With r2SCAN, we obtain for an O atom (bonded to 2 In and 2 Zn; 3.18 Å from the defect) at interstitial H (charge -1; as a hydroxyl; nearest metals Zn at 2.3 Å, Zn at 2.4 Å, Zn at 2.5 Å, Zn at 2.5 Å and Zn at 2.5 Å) in In-Zn-O in the amorphous phase (In:Zn at. ratio 1:3) (remark: not checked against measurements; a learned potential made the glass; it may ionize in a larger cell; metals trap two of the electrons, and in HSE06 such forms are almost never as stable as charge +1; without the cell's charged background, about 0.2 eV higher per unit of positive charge; with the core hole its sign may differ) an initial-state oxygen 1s core-electron binding energy minus its mean value in the film without defects of 0.27 eV and an O 1s BE shift (initial state only, same atom, defective minus pristine) of 0.13 eV.